Computed values

[DFT (PBE)] Lu3CuS3Te2 (No. 189), +3% biaxial strain in the (10-10) plane, other dimensions held (remark: doubtful): hole mass (harmonic mean over directions) = 0.769 m_e
[DFT (r2SCAN)] InAlP2 (No. 160), +1% biaxial strain in the (0001) plane: electron effective mass = 0.39 electron masses
[DFT (r2SCAN)] K2Bi4S7 (No. 15): density = 4.961 g/cm³, mean distance to the nearest neighbour = 2.654 Å, lattice constant a = 10.75 Å, lattice constant b = 7.907 Å, lattice constant c = 17.98 Å, β of the conventional cell = 94.40 °
[PET-OMat-S (machine-learned potential)] In2GaAs3 (Cm), Cm order: volume = 27.7 Å³ per atom
[PBE+D3(BJ)] ReSSe (No. 160): density of states within about 0.2 eV of the Fermi level = 0.680 states/eV per atom, mean Fermi velocity = 3.577 10⁵ m/s
[SevenNet-l3i5 (machine-learned potential)] Bi2YLuO6 (No. 156): volume = 14.6 Å³ per atom
[PBE+rVV10L] Ni4GeSi3 (Pm), +1% uniaxial strain along [010]: density of states within about 0.2 eV of the Fermi level = 0.267 states/eV per atom
[DFT (PBE)] TiTaNbN3 (No. 44), -0.5% uniaxial strain along [010]: volume = 10.4 Å³ per atom
[DFT (PBEsol)] Hf2Ti2VN5 (I4/mmm), at 4 GPa: volume = 10.0 Å³ per atom
[MACE-MPA-0 (machine-learned potential)] Na2TaNbO6 (No. 148): elastic constant C44 = 24.39 GPa, Poisson's ratio (Hill average) = 0.326, longitudinal speed of sound in a polycrystal = 6.025 km/s, transverse speed of sound in a polycrystal = 3.059 km/s, elastic Debye temperature = 442.1 K
[PBE+D3(BJ)] Re2SSe3 (No. 156): density = 9.673 g/cm³, mean distance to the nearest neighbour = 2.480 Å, lattice constant a = 3.172 Å, lattice constant c = 12.64 Å, mean distance from the Re site to its 6 nearest neighbours = 2.500 Å
[DFT (PBEsol)] RbMg2AsSe (I-4m2), -1% biaxial strain in the (001) plane: strain normal to the (001) plane = 0.485 %